Calculated properties

r2SCAN run on orthorhombic Ta2Nb3Mo (space group Cmmm) finished: interband contribution to ε2 at 0.5 eV = 73, interband contribution to ε2 at 0.75 eV = 28, interband contribution to ε2 at 1 eV = 16, interband contribution to ε2 at 1.25 eV = 14, interband contribution to ε2 at 1.5 eV = 16, interband contribution to ε2 at 2 eV = 20
r2SCAN run on hexagonal ZrPd3 (space group P63/mmc) finished: interband contribution to ε2 at 3 eV = 23, interband contribution to ε2 at 5 eV = 10
r2SCAN run on monoclinic K2CdTl3 (space group Cm) finished: interband contribution to ε2 at 0.5 eV = 42, interband contribution to ε2 at 0.75 eV = 27, interband contribution to ε2 at 1 eV = 21, interband contribution to ε2 at 1.25 eV = 21, interband contribution to ε2 at 1.5 eV = 18, interband contribution to ε2 at 2 eV = 18
r2SCAN run on cubic CrMn (space group Pm-3m) finished: interband contribution to ε2 at 3 eV = 16, interband contribution to ε2 at 5 eV = 11
r2SCAN run on Np (space group Pnma) finished: interband contribution to ε2 at 3 eV = 30, interband contribution to ε2 at 5 eV = 16
r2SCAN run on Ca3Pd3Ga2 (space group Cmcm) finished: interband contribution to ε2 at 3 eV = 6.5, interband contribution to ε2 at 5 eV = 4.1
r2SCAN run on Ca3Pt3Ga8 (space group C2/m) finished: interband contribution to ε2 at 3 eV = 12, interband contribution to ε2 at 5 eV = 6.9
r2SCAN run on Sr2IrAgC (space group P4/mmm) finished: interband contribution to ε2 at 3 eV = 6.3, interband contribution to ε2 at 5 eV = 3.4
r2SCAN run on CaCu2Ge (space group P63/mmc) finished: interband contribution to ε2 at 3 eV = 9.6, interband contribution to ε2 at 5 eV = 5.5
r2SCAN run on Mg2Rh3Zn (space group Cmmm) finished: interband contribution to ε2 at 0.5 eV = 54, interband contribution to ε2 at 0.75 eV = 23, interband contribution to ε2 at 1 eV = 15, interband contribution to ε2 at 1.25 eV = 13, interband contribution to ε2 at 1.5 eV = 11, interband contribution to ε2 at 2 eV = 10
r2SCAN run on orthorhombic Sr2PdGa5 (space group Cmcm) finished: interband contribution to ε2 at 0.5 eV = 72, interband contribution to ε2 at 0.75 eV = 58, interband contribution to ε2 at 1 eV = 41, interband contribution to ε2 at 1.25 eV = 39, interband contribution to ε2 at 1.5 eV = 32, interband contribution to ε2 at 2 eV = 22
r2SCAN run on rhombohedral Sc4Rh2PdGa (space group R-3m) finished: interband contribution to ε2 at 3 eV = 9.2, interband contribution to ε2 at 5 eV = 13
r2SCAN run on rhombohedral Ag3Al4 (space group R3m) finished: interband contribution to ε2 at 3 eV = 10, interband contribution to ε2 at 5 eV = 3.1
r2SCAN run on tetragonal Pt5SiBi (space group P4/mmm) finished: interband contribution to ε2 at 0.5 eV = 56, interband contribution to ε2 at 0.75 eV = 38, interband contribution to ε2 at 1 eV = 35, interband contribution to ε2 at 1.25 eV = 41, interband contribution to ε2 at 1.5 eV = 40, interband contribution to ε2 at 2 eV = 34
r2SCAN run on monoclinic CaIrGe (space group P21/c) finished: interband contribution to ε2 at 0.5 eV = 44, interband contribution to ε2 at 0.75 eV = 39, interband contribution to ε2 at 1 eV = 31, interband contribution to ε2 at 1.25 eV = 21, interband contribution to ε2 at 1.5 eV = 17, interband contribution to ε2 at 2 eV = 14
r2SCAN run on monoclinic Ba2Ir2Sn2N (space group C2/m) finished: interband contribution to ε2 at 0.5 eV = 33, interband contribution to ε2 at 0.75 eV = 18, interband contribution to ε2 at 1 eV = 11, interband contribution to ε2 at 1.25 eV = 11, interband contribution to ε2 at 1.5 eV = 13, interband contribution to ε2 at 2 eV = 11
r2SCAN run on monoclinic ScRe2O6 (space group P21/c) finished: interband contribution to ε2 at 0.5 eV = 17, interband contribution to ε2 at 0.75 eV = 13, interband contribution to ε2 at 1 eV = 14, interband contribution to ε2 at 1.25 eV = 12, interband contribution to ε2 at 1.5 eV = 10, interband contribution to ε2 at 2 eV = 6.2
r2SCAN run on Zr3Sn2 (space group P4/mbm) finished: interband contribution to ε2 at 3 eV = 13, interband contribution to ε2 at 5 eV = 9.6
r2SCAN run on orthorhombic TaV2Rh (space group Ama2) finished: interband contribution to ε2 at 3 eV = 15, interband contribution to ε2 at 5 eV = 12
r2SCAN run on La2YCoSn (space group P4/mmm) finished: interband contribution to ε2 at 3 eV = 18, interband contribution to ε2 at 5 eV = 6.9
r2SCAN run on monoclinic Pd2Au3In2 (space group C2/m) finished: interband contribution to ε2 at 0.5 eV = 45, interband contribution to ε2 at 0.75 eV = 30, interband contribution to ε2 at 1 eV = 24, interband contribution to ε2 at 1.25 eV = 17, interband contribution to ε2 at 1.5 eV = 14, interband contribution to ε2 at 2 eV = 10
r2SCAN run on rhombohedral Mg2AgAl3 (space group R-3m) finished: interband contribution to ε2 at 0.5 eV = 109, interband contribution to ε2 at 0.75 eV = 115, interband contribution to ε2 at 1 eV = 64, interband contribution to ε2 at 1.25 eV = 40, interband contribution to ε2 at 1.5 eV = 28, interband contribution to ε2 at 2 eV = 23
r2SCAN run on monoclinic Pd5Cu7 (space group C2/m) finished: interband contribution to ε2 at 0.5 eV = 44, interband contribution to ε2 at 0.75 eV = 32, interband contribution to ε2 at 1 eV = 32, interband contribution to ε2 at 1.25 eV = 28, interband contribution to ε2 at 1.5 eV = 24, interband contribution to ε2 at 2 eV = 16
r2SCAN run on orthorhombic Y4GaCBi (space group Cmcm) finished: interband contribution to ε2 at 0.5 eV = 27, interband contribution to ε2 at 0.75 eV = 26, interband contribution to ε2 at 1 eV = 21, interband contribution to ε2 at 1.25 eV = 20, interband contribution to ε2 at 1.5 eV = 20, interband contribution to ε2 at 2 eV = 14